At the DFT (LDA) level, Li substituting for Ge in FeGe2 (I4/mcm) (1 in 16) shows a density of states within about 0.4 eV of the Fermi energy of 0.599 states/eV per atom, a spin polarization near the Fermi level of -26.88 %, a net spin magnetisation per cell of 9.176 μB and a largest single-site spin moment (m_max) of 1.310 μB.